| compound | case | method | longest distance from Ba to its first shell of neighbours [Å] | mean transverse strain [%] |
|---|---|---|---|---|
| orthorhombic barium silicide | -2% uniaxial strain along [010] | r2SCAN meta-GGA | 3.970 | 0.642 |